Ba2IrNbO6 [Fm-3m] (gap: HSE06, wavelength: 589, thickness: 500) was studied in r²SCAN+rVV10 with independent particles and HSE06's gap, at long wavelengths, where its index of refraction n(λ → ∞) at the independent-particle level equals 2.43 and its long-wavelength birefringence in the independent-particle approximation equals 0.000.